Calculated properties

PBE predicts that Sc₂ZrHfO₇ in Cmc2₁ has a mean electron effective mass of 2.47 m_e.